Calculated properties

Re_Al in CuAu-ordered Ga0.5Al0.5As (P-4m2) (atomically ordered alloy) was studied in r2SCAN, where its r_min(Re–As), charge state q = +2 equals 2.40 Å, its off-center distance of the Re dopant, charge state +2 equals 0.03 Å, its r_min(Re–As), charge state q = +1 equals 2.41 Å, its off-center distance of the Re dopant, charge state +1 equals 0.03 Å, its r_min(Re–As), charge state q = 0 equals 2.40 Å and its off-center distance of the Re dopant, charge state 0 equals 0.02 Å.